According to NEVPT2, HgCd2SeS2 (Imm2) has a Co²⁺ ⁴A_2 → ⁴T_1(F) transition energy of 0.702 eV and a Co²⁺ ⁴A_2 → ⁴T_1(P) transition energy of 2.27 eV.
At the NEVPT2 level, tetragonal AgGaHg2S4 (I-42m) shows a Co²⁺ ⁴A_2 → ⁴T_1(F) transition energy of 0.797 eV and a Co²⁺ ⁴A_2 → ⁴T_1(P) transition energy of 2.33 eV.
At the NEVPT2 level, Mg2CdTeSe2 (Cmc21) shows a Co²⁺ ⁴A_2 → ⁴T_1(F) transition energy of 0.672 eV and a Co²⁺ ⁴A_2 → ⁴T_1(P) transition energy of 2.26 eV.
At the NEVPT2 level, tetragonal GeMg2P4Sn (I-4) shows a Co²⁺ ⁴A_2 → ⁴T_1(F) transition energy of 1.034 eV and a Co²⁺ ⁴A_2 → ⁴T_1(P) transition energy of 2.44 eV.